{"formula": "orthorhombic Pd4Au3Ag2In3", "sg": "Imm2", "xc": "r²SCAN", "electronic density of states near the Fermi level (within about 0.4 eV) [states/eV per atom]": 0.323}
{"formula": "4H-tin disulfide", "case": "two-dimensional (2D) nanosheet, 2 layers", "xc": "LDA", "electron affinity [eV]": 5.52, "observed": "SnS2 (P-3m1): electron affinity = 4.16 eV (single crystal, 300 K, slight surface contamination, possible band bending, XPS and IPES)"}
{"formula": "rhombohedral MnBi2Te4", "sg": "R-3m", "case": "two-dimensional (2D) nanosheet, 2 layers", "xc": "PBE+D3(BJ)", "E_vac − E_VBM [eV]": 4.56}
{"formula": "orthorhombic ordered Ge0.5Si0.5O2 (110) surface", "sg": "C2221", "case": "5.0 Å film", "xc": "PBEsol", "electron affinity [eV]": 4.15}
{"formula": "orthorhombic ZrWS2", "sg": "Pmm2", "case": "substitutional Se on the S site (next to 4 W and 2 Zr), 12.5% Se", "xc": "PBE", "electronic density of states near the Fermi level (within about 0.4 eV) [states/eV per atom]": 0.492}
{"formula": "cubic ordered NiGa0.5Al0.5 (110) surface", "sg": "Fm-3m", "case": "4.1 Å film", "xc": "r²SCAN", "mean nearest-neighbour (NN) spacing [angstrom]": 2.466, "slab thickness d between the centres of the outermost atoms [angstrom]": 2.243, "smallest interatomic separation [angstrom]": 2.458}
{"formula": "rhombohedral ordered Sn0.2Si0.8C", "sg": "R3m", "xc": "r2SCANh", "calculated largest eigenvalue gap in the neighborhood of the Fermi level [eV]": 1.904, "calculated HOMO-LUMO gap [eV]": 1.904}
{"formula": "orthorhombic BaPbTiSnO6", "sg": "Imm2", "xc": "MACE-MPA-0 (machine-learned potential)", "compression modulus [GPa]": 61}
{"formula": "trigonal InGaAlAs3 (11-20) surface", "sg": "P3m1", "case": "4.1 Å film", "xc": "r²SCAN", "E_vac − E_VBM [eV]": 5.61}
{"formula": "trigonal AgCuAl3", "sg": "P3m1", "xc": "LDA", "electronic density of states near the Fermi level (within about 0.2 eV) [states/eV per atom]": 0.306}
{"formula": "ordered Al0.5Ga0.5Te", "case": "two-dimensional (2D) nanosheet", "xc": "PBEsol", "E_mix (reference: AlTe and GaTe sheets of the same type) [meV/atom]": -13.00}
{"formula": "fluorite-type cobalt disilicide (111) surface", "case": "12.3 Å film", "xc": "PBEsol", "electronic density of states near the Fermi level (within about 0.2 eV) [states/eV per atom]": 0.516}
{"formula": "monoclinic In3Ga3AsP5", "sg": "Cm", "xc": "HSE06", "calculated band gap [eV]": 1.32}
{"formula": "magnesium oxide", "case": "slab cut parallel to the (001) plane, about 10 Å thick", "xc": "WC", "electron affinity [eV]": 1.12}
{"formula": "orthorhombic BiSbSe2I2", "sg": "Pmn21", "case": "substitutional Te on the Se site (next to 1 Bi and 2 Sb), 1 in 8", "xc": "PBE+D3(BJ)", "substitution energy [eV]": 0.36}
{"formula": "CoCu2", "case": "slab cut parallel to the (0001) plane, about 13 Å thick ({111} on the underlying cubic axes)", "xc": "LDA", "work function Φ [eV]": 4.79}